Simulation summary

Cs2ThCl6 (space group Fm-3m)
functional: PET-OMat-S+D3(BJ) (machine-learned potential)
speed of sound (longitudinal, polycrystalline): 2.126 km/s
polycrystalline shear wave velocity: 1.185 km/s
Debye temperature from elastic constants: 120.6 K

Zr12In2BiPb intermetallic (space group Fm-3)
functional: PET-MAD-S 1.6 (machine-learned potential)
speed of sound (longitudinal, polycrystalline): 4.455 km/s
polycrystalline shear wave velocity: 2.483 km/s
Debye temperature from elastic constants: 290.0 K

FePd2PtNi4 (space group Pmmm), on the lattice of FeCo2PtNi4
functional: r2SCAN
speed of sound (longitudinal, polycrystalline): 6.094 km/s
polycrystalline shear wave velocity: 3.012 km/s
Debye temperature from elastic constants: 446.5 K

Rh3GaC (space group Pm-3m)
functional: MACE-MPA-0 (machine-learned potential)
speed of sound (longitudinal, polycrystalline): 5.509 km/s
polycrystalline shear wave velocity: 2.683 km/s
Debye temperature from elastic constants: 382.1 K

BSe (space group P63/mmc)
functional: LDA
speed of sound (longitudinal, polycrystalline): 6.351 km/s
polycrystalline shear wave velocity: 3.939 km/s
Debye temperature from elastic constants: 544.3 K

Hf3Al intermetallic (space group Pm-3n), on the lattice of Nb3Al
functional: PET-OMat-S (machine-learned potential)
speed of sound (longitudinal, polycrystalline): 4.721 km/s
polycrystalline shear wave velocity: 2.468 km/s
Debye temperature from elastic constants: 315.4 K

Mn5Co6Ga intermetallic (space group Cmmm)
functional: r2SCAN
speed of sound (longitudinal, polycrystalline): 6.536 km/s
polycrystalline shear wave velocity: 3.772 km/s
Debye temperature from elastic constants: 553.6 K

Nb6AlSnC2 (niobium aluminum tin carbide) (space group Fm-3m)
functional: MACE-MPA-0 (machine-learned potential)
speed of sound (longitudinal, polycrystalline): 5.783 km/s
polycrystalline shear wave velocity: 2.758 km/s
Debye temperature from elastic constants: 369.6 K